Calculated properties

K2LiVO4 (C2/m) by r2SCAN => bulk modulus 41 GPa
Sc4Rh2Cu (R-3m) by r2SCAN => bulk modulus 106 GPa
ZnNiSiO4 (Cmcm) by r2SCAN+U => bulk modulus 173 GPa
C12H24N2O6S2V (P1) by r2SCAN+rVV10 => bulk modulus 15 GPa